* underdense amorphous InGaZnO₄ of density 4.75 g/cm³, interstitial H (charge 0; as H on metal; nearest metals Zn at 1.7 Å, In at 2.6 Å, In at 2.8 Å, In at 3.0 Å and Ga at 3.2 Å): r2SCAN (remark: not checked against measurements; a learned potential made the glass; the structure isn't a minimum in HSE06; this form is never the stable one in HSE06) root-mean-square width of the entire electron spin resonance spectrum arising from indium, gallium and hydrogen hyperfine interactions 21.3 mT, second-moment width √M2 of the full In, Ga and H ESR hyperfine envelope omitting the nucleus with the largest share of M2 11.4 mT, unpaired-spin participation ratio relative to the cell size (about 170 atoms) 0.033
* Ga₂O₃ (amorphous), O vacancy (charge +1; the missing O was bonded to 2 Ga; nearest metals Ga at 1.9 Å, Ga at 2.9 Å, Ga at 3.1 Å, Ga at 3.4 Å and Ga at 3.5 Å): HSE06 on r2SCAN geometries (remark: not checked against measurements; a learned potential made the glass; this form is never the stable one in HSE06) root-mean-square width of the entire electron spin resonance spectrum arising from indium, gallium and hydrogen hyperfine interactions 194.5 mT, second-moment width √M2 of the full In, Ga and H ESR hyperfine envelope omitting the nucleus with the largest share of M2 1.9 mT, unpaired-spin participation ratio relative to the cell size (about 180 atoms) 0.014
* amorphous phase of In-Ga-Zn-O with 2:1:1 cation stoichiometry, O vacancy (charge +1; the missing O was bonded to 2 In and 1 Ga; nearest metals In at 2.0 Å, In at 2.1 Å, Ga at 2.8 Å, Zn at 3.7 Å and Ga at 3.8 Å): LAK on r2SCAN geometries (remark: not checked against measurements; a learned potential made the glass; this form is never the stable one in HSE06) root-mean-square width of the entire electron spin resonance spectrum arising from indium, gallium and hydrogen hyperfine interactions 420.7 mT, second-moment width √M2 of the full In, Ga and H ESR hyperfine envelope omitting the nucleus with the largest share of M2 45.8 mT, unpaired-spin participation ratio relative to the cell size (about 170 atoms) 0.035
* amorphous Ga-Zn oxide (Ga:Zn = 1:1), O vacancy (charge +1; the missing O was bonded to 2 Ga and 1 Zn; nearest metals Ga at 1.7 Å, Ga at 1.9 Å, Zn at 2.6 Å, Zn at 2.8 Å and Ga at 3.3 Å): r2SCAN (remark: not checked against measurements; a learned potential made the glass; it may ionize in a larger cell; this form is never the stable one in HSE06) root-mean-square width of the entire electron spin resonance spectrum arising from indium, gallium and hydrogen hyperfine interactions 57.5 mT, second-moment width √M2 of the full In, Ga and H ESR hyperfine envelope omitting the nucleus with the largest share of M2 11.0 mT, unpaired-spin participation ratio relative to the cell size (about 160 atoms) 0.051
* amorphous phase of In-Ga-Zn-O with 1:1:2 cation stoichiometry, O vacancy (charge +1; the missing O was bonded to 2 In and 2 Zn; nearest metals Zn at 2.0 Å, In at 2.1 Å, In at 2.3 Å, Zn at 2.4 Å and In at 3.2 Å): LAK on r2SCAN geometries (remark: not checked against measurements; a learned potential made the glass; this form is never the stable one in HSE06) root-mean-square width of the entire electron spin resonance spectrum arising from indium, gallium and hydrogen hyperfine interactions 235.8 mT, second-moment width √M2 of the full In, Ga and H ESR hyperfine envelope omitting the nucleus with the largest share of M2 43.4 mT, unpaired-spin participation ratio relative to the cell size (about 160 atoms) 0.076
* amorphous phase of In-Ga-Zn-O with 3:1:1 cation stoichiometry, O vacancy (charge +1; the missing O was bonded to 2 In and 1 Ga; nearest metals Ga at 1.8 Å, In at 2.0 Å, In at 2.9 Å, In at 3.3 Å and Zn at 3.3 Å): LAK on r2SCAN geometries (remark: not checked against measurements; a learned potential made the glass; this form is never the stable one in HSE06) root-mean-square width of the entire electron spin resonance spectrum arising from indium, gallium and hydrogen hyperfine interactions 207.5 mT, second-moment width √M2 of the full In, Ga and H ESR hyperfine envelope omitting the nucleus with the largest share of M2 45.7 mT, unpaired-spin participation ratio relative to the cell size (about 170 atoms) 0.055
* amorphous phase of In-Ga-Zn-O with 3:1:2 cation stoichiometry, O vacancy (charge +1; the missing O was bonded to 1 In, 1 Ga and 2 Zn; nearest metals In at 1.8 Å, Zn at 2.2 Å, Zn at 2.6 Å, Ga at 3.0 Å and Ga at 3.6 Å): HSE06 on r2SCAN geometries (remark: not checked against measurements; a learned potential made the glass; this form is never the stable one in HSE06) root-mean-square width of the entire electron spin resonance spectrum arising from indium, gallium and hydrogen hyperfine interactions 516.6 mT, second-moment width √M2 of the full In, Ga and H ESR hyperfine envelope omitting the nucleus with the largest share of M2 11.1 mT, unpaired-spin participation ratio relative to the cell size (about 170 atoms) 0.029
* amorphous phase of In-Ga-Zn-O with 1:3:2 cation stoichiometry, O vacancy holding one H (charge 0; as H on metal; the missing O was bonded to 1 In, 1 Ga and 1 Zn; nearest metals Zn at 1.9 Å, In at 2.2 Å, Ga at 2.9 Å, Zn at 3.3 Å and Zn at 3.7 Å): HSE06 on r2SCAN geometries (remark: not checked against measurements; a learned potential made the glass; this form is never the stable one in HSE06) root-mean-square width of the entire electron spin resonance spectrum arising from indium, gallium and hydrogen hyperfine interactions 300.2 mT, second-moment width √M2 of the full In, Ga and H ESR hyperfine envelope omitting the nucleus with the largest share of M2 21.4 mT, unpaired-spin participation ratio relative to the cell size (about 170 atoms) 0.046
* amorphous phase of In-Ga-Zn-O with 1:3:6 cation stoichiometry, O vacancy (charge +1; the missing O was bonded to 1 In, 1 Ga and 1 Zn; nearest metals In at 2.1 Å, Ga at 2.2 Å, Zn at 2.4 Å, Zn at 3.2 Å and Ga at 3.2 Å): HSE06 on r2SCAN geometries (remark: not checked against measurements; a learned potential made the glass; it may ionize in a larger cell; this form is never the stable one in HSE06) root-mean-square width of the entire electron spin resonance spectrum arising from indium, gallium and hydrogen hyperfine interactions 506.1 mT, second-moment width √M2 of the full In, Ga and H ESR hyperfine envelope omitting the nucleus with the largest share of M2 28.6 mT, unpaired-spin participation ratio relative to the cell size (about 150 atoms) 0.033
* indium gallium oxide (amorphous, 3 In per 1 Ga), O vacancy (charge +1; the missing O was bonded to 1 In and 2 Ga; nearest metals Ga at 1.7 Å, Ga at 2.2 Å, In at 2.2 Å, In at 3.2 Å and Ga at 3.2 Å): HSE06 on r2SCAN geometries (remark: not checked against measurements; a learned potential made the glass; this form is never the stable one in HSE06) root-mean-square width of the entire electron spin resonance spectrum arising from indium, gallium and hydrogen hyperfine interactions 77.3 mT, second-moment width √M2 of the full In, Ga and H ESR hyperfine envelope omitting the nucleus with the largest share of M2 40.1 mT, unpaired-spin participation ratio relative to the cell size (about 180 atoms) 0.040
* indium gallium oxide (amorphous, 1 In per 1 Ga), O vacancy holding one H (charge 0; as H on metal; the missing O was bonded to 3 Ga; nearest metals Ga at 1.8 Å, In at 2.0 Å, Ga at 2.7 Å, Ga at 3.3 Å and Ga at 3.4 Å): LAK on r2SCAN geometries (remark: not checked against measurements; a learned potential made the glass; this form is never the stable one in HSE06) root-mean-square width of the entire electron spin resonance spectrum arising from indium, gallium and hydrogen hyperfine interactions 97.8 mT, second-moment width √M2 of the full In, Ga and H ESR hyperfine envelope omitting the nucleus with the largest share of M2 61.4 mT, unpaired-spin participation ratio relative to the cell size (about 180 atoms) 0.044
* amorphous phase of In-Ga-Zn-O with 1:1:4 cation stoichiometry, O vacancy (charge +1; the missing O was bonded to 1 In, 1 Ga and 1 Zn; nearest metals Ga at 1.7 Å, In at 2.1 Å, Zn at 2.4 Å, In at 3.5 Å and In at 3.5 Å): HSE06 on r2SCAN geometries (remark: not checked against measurements; a learned potential made the glass; it may ionize in a larger cell; this form is never the stable one in HSE06) root-mean-square width of the entire electron spin resonance spectrum arising from indium, gallium and hydrogen hyperfine interactions 96.2 mT, second-moment width √M2 of the full In, Ga and H ESR hyperfine envelope omitting the nucleus with the largest share of M2 67.2 mT, unpaired-spin participation ratio relative to the cell size (about 160 atoms) 0.046
* gallium zinc oxide (amorphous, 5 Ga per 1 Zn), O vacancy (charge +1): r2SCAN (remark: not checked against measurements; a learned potential made the glass; such forms are almost never the stable ones; some sites may ionize in a larger cell; some sites aren't minima in HSE06) standard deviation of the full EPR spectrum due to In, Ga and H hyperfine coupling, averaged over 29 sites 96.5 mT, SD of the complete ESR hyperfine pattern from In, Ga and H (minimum of 29 sites) 41.3 mT, second-moment width √M2 of the whole EPR spectrum from In, Ga and H hyperfine couplings (highest of 29 sites) 170.4 mT, spread in overall ESR rms width from combined In, Ga and H hfs (1σ over 29 sites) 35.8 mT
* amorphous In-Ga-Zn oxide (In:Ga:Zn = 2:1:2), interstitial H (charge 0; as H on metal; nearest metals Zn at 1.7 Å, Zn at 1.8 Å, In at 2.9 Å, In at 3.3 Å and In at 3.5 Å): r2SCAN (remark: not checked against measurements; a learned potential made the glass; the structure isn't a minimum in HSE06; this form is never the stable one in HSE06) root-mean-square width of the entire electron spin resonance spectrum arising from indium, gallium and hydrogen hyperfine interactions 16.7 mT, second-moment width √M2 of the full In, Ga and H ESR hyperfine envelope omitting the nucleus with the largest share of M2 10.0 mT, unpaired-spin participation ratio relative to the cell size (about 160 atoms) 0.054
* amorphous In-Ga-Zn oxide (In:Ga:Zn = 5:1:6), O vacancy (charge +1; the missing O was bonded to 1 In, 1 Ga and 1 Zn; nearest metals Zn at 1.7 Å, Ga at 1.9 Å, In at 2.7 Å, Zn at 3.3 Å and Zn at 3.3 Å): LAK on r2SCAN geometries (remark: not checked against measurements; a learned potential made the glass; it may ionize in a larger cell; this form is never the stable one in HSE06) root-mean-square width of the entire electron spin resonance spectrum arising from indium, gallium and hydrogen hyperfine interactions 64.4 mT, second-moment width √M2 of the full In, Ga and H ESR hyperfine envelope omitting the nucleus with the largest share of M2 14.8 mT, unpaired-spin participation ratio relative to the cell size (about 160 atoms) 0.053
* amorphous In-Ga-Zn oxide (In:Ga:Zn = 3:2:1), O vacancy holding one H (charge 0; as H on metal; the missing O was bonded to 2 In, 1 Ga and 1 Zn; nearest metals Ga at 1.9 Å, In at 2.4 Å, Zn at 2.5 Å, In at 2.6 Å and In at 3.6 Å): r2SCAN (remark: not checked against measurements; a learned potential made the glass; it may ionize in a larger cell; this form is never the stable one in HSE06) root-mean-square width of the entire electron spin resonance spectrum arising from indium, gallium and hydrogen hyperfine interactions 525.6 mT, second-moment width √M2 of the full In, Ga and H ESR hyperfine envelope omitting the nucleus with the largest share of M2 12.2 mT, unpaired-spin participation ratio relative to the cell size (about 170 atoms) 0.030
* indium zinc oxide (amorphous, 1 In per 3 Zn), O vacancy (charge +1; the missing O was bonded to 2 In and 1 Zn; nearest metals Zn at 1.8 Å, In at 2.2 Å, In at 2.3 Å, Zn at 3.2 Å and Zn at 3.3 Å): LAK on r2SCAN geometries (remark: not checked against measurements; a learned potential made the glass; it may ionize in a larger cell; this form is never the stable one in HSE06) root-mean-square width of the entire electron spin resonance spectrum arising from indium, gallium and hydrogen hyperfine interactions 380.1 mT, second-moment width √M2 of the full In, Ga and H ESR hyperfine envelope omitting the nucleus with the largest share of M2 22.0 mT, unpaired-spin participation ratio relative to the cell size (about 150 atoms) 0.053